Simulation summary

r2SCAN predicts that CuNa₂F₆ (space group P4₂/mnm, #136) has a largest site-resolved magnetic moment of 0.55 μ_B, a net magnetization of 0.00 T and an E(lowest non-FM order) − E(FM) of 0.0 meV per magnetic atom. PBEsol, harmonic gives Cs₂CeP₂O₈ (space group P3̄m1, #164) a minimum PBEsol ω_opt at Γ (< 0 if imaginary) of -22 cm-1, a highest Γ-point phonon frequency without LO-TO splitting (PBEsol) of 1123 cm-1, a PBEsol frequency of the softest cell-doubling mode (negative values denote imaginary modes) of -23 cm-1, a most negative phonon frequency (PBEsol, 0 if no imaginary modes) of -23 cm-1 and a highest phonon frequency calculated with PBEsol of 1134 cm-1. r2SCAN gives ReCuBa₂O₆ (space group P6₃mc, #186) (spin-restricted) a volume per atom of 14.0 Å³ per atom. PBE linear response predicts that NiFe₅As₆ (space group C2/m, #12) (transition: Néel) has a θCW (linear response) of 229 K. r²SCAN+rVV10 gives InCd₂CuSe₄ (space group I4̄, #82) a total magnetic moment per atom of 0.00 Bohr magnetons per atom. r2SCAN predicts that VCu₂O₄ (space group I4₁/amd, #141) has a heat of formation of -1.60 eV/atom. r2SCAN gives AgCeGe (space group P6₃mc, #186) a volumetric mass density of 7.67 g cm⁻³, an E_compound − E_competing phases of -61 meV/atom and a cohesive energy of the solid of 4.22 eV/atom. r2SCAN gives CsFeNiSb2 (space group Pmma) a largest site-resolved magnetic moment of 3.13 μ_B, a net magnetization of 0.00 T, a modulus of the electron spin polarization P(EF) of 0.0 % and an E(lowest non-FM order) − E(FM) of -215 meV per magnetic atom.